Simulation summary

Formula & Space group & observed & Method & Remark & Enthalpy of formation [eV per atom] \\
\hline
NaPSe3 & P-1 & - & r²SCAN & - & -0.53 \\
HfPb2Pt5 & I4/mmm & - & LDA & doubtful: it includes the strain energy of another functional's geometry & -0.25 \\
AuLaPt3 & Imm2 & - & HSE06 & - & -0.60 \\
O4Rb4Si & P-1 & - & PBEsol & - & -2.04 \\
ordered Cs0.5Rb0.5AgS3 & C2 & - & r²SCAN & - & -0.54 \\
BaAuSn & P63/mmc & - & OFR2 & doubtful: it includes the strain energy of another functional's geometry & -0.73 \\
O4SbSc & P2_1/c & - & LDA & doubtful: it includes the strain energy of another functional's geometry & -2.73 \\
VRuCoGa & F-43m & - & HSE06 & doubtful: it includes the strain energy of another functional's geometry & -0.50 \\
Mn3MoV4 & Im-3m & - & r²SCAN & doubtful & -0.18 \\
BeCdSe2 & Pna21 & - & LDA & doubtful: it includes the strain energy of another functional's geometry & -0.65 \\
Ag2SiTe3 & Cmc2_1 & - & r²SCAN & - & -0.10 \\
CrB-type BNi & - & formation enthalpy = -46.4 kJ/mol (orthorhombic, 298 K) & PBEsol & - & -0.30 \\
S2Sc3Se3SiY3 & P1 & - & r²SCAN & - & -1.88 \\
ordered MgSe0.5Te0.5 & I-42d & - & HSE06 & - & -1.21 \\
LiFeSi2O6 & C2/c & - & PBEsol & not the ground state & -2.35 \\
La2Fe4AsPN2 & Amm2 & - & PBEsol & doubtful: it relaxed to a cell whose proportions differ from the given one's by over 8% & -0.89 \\
Co4NiPt5 & P4/mmm & - & AM05 & doubtful: it includes the strain energy of another functional's geometry & -0.05 \\
ordered ZnSe0.5Te0.375S0.125 & R3m & - & r²SCAN & - & -0.72 \\
RuV2 & P-3m1 & - & HSE06 & doubtful: it includes the strain energy of another functional's geometry & -0.47 \\
Rh2SnY & P6_3/mmc & - & PBEsol & - & -0.74 \\
AlNaP2Se6 & C2 & - & r2SCAN+rVV10 & - & -0.59 \\
Zr4I8Br3Cl & Cm & - & MACE-MPA-0 (machine-learned potential) & doubtful: it includes the strain energy of another functional's geometry & -1.31 \\
MoW3Os2Te8 & P1 & - & HSE06 & - & -0.23 \\
CaN2Ti & Pmmn & - & r2SCAN+rVV10 & - & -1.70 \\
Be2Cd3SSe4 & Imm2 & - & PET-OMat-S (machine-learned potential) & - & -0.65 \\
ordered Ba0.75Ca0.25Te0.75Se0.25 & Amm2 & - & PBEsol+D3(BJ) & doubtful: it includes the strain energy of another functional's geometry & -1.75 \\
IrO4W & Cmmm & - & LDA & - & -1.83 \\
B2NP & Pmn21 & - & r²SCAN & - & -0.36 \\
ordered Mo0.5W2.5Si & P-4m2 & - & r2SCAN-L & - & -0.03 \\
Ca4Cu & P-42_1c & - & optB86b-vdW & doubtful: it includes the strain energy of another functional's geometry & -0.01 \\
ordered VSnS2.5Se1.5 & Cm & - & SevenNet-0 (machine-learned potential) & doubtful: it includes the strain energy of another functional's geometry & -0.56 \\
CdSeSn5Te5 & Cm & - & BEEF-vdW & doubtful: it includes the strain energy of another functional's geometry & -0.31 \\